2H-WSe2 in P63/mmc, Cl on Se's site next to N on Se's site, 2H polytype, at the measured lattice, charge 0, C3v symmetry / DFT-PBEsol / mean N–W distance (defect N to 3 W neighbours): 1.994 angstrom / mean Cl–W distance (defect Cl to 3 W neighbours): 2.528 angstrom
β-Si3N4(10-10) with 13.6 × 10¹⁴ H atoms/cm² adsorbed on the previously clean surface, reaction H(g) → H(surface), 1.32 nm² cell / HSE06//r²SCAN+rVV10 (remark: not checked against measurements; a rebuilt layer, which a real surface needn't reach) / mean ΔE_rxn from zero up to this coverage: -3.23 eV
wurtzite ZnS with Mg on 50% of the cation sites, stress-free, one quasi-random Zn24Mg24S48 cell, uniform polarization reversal through the layered hexagonal structure / r²SCAN+rVV10 / transition-state volume per cation: 40.18 Å^3 / c/a at the transition state: 1.331 / theoretical energy band gap (at the transition state): 2.29 eV
crystalline AlAs (F-43m) containing 6.25 Sn_Al impurities per hundred Al sites (1.4×10²¹ cm⁻³), periodic array of neutral dopants, at the undoped r2SCAN lattice, no spin-orbit coupling / LAK on r²SCAN geometries (remark: not checked against measurements; its carriers are neither clearly free nor bound) / mag. moment/dopant: 0.55 μB / atom-resolved magnetic moment M(Sn): 0.08 μB / magnetic moment on the nearest neighbors of Sn: 0.12 μB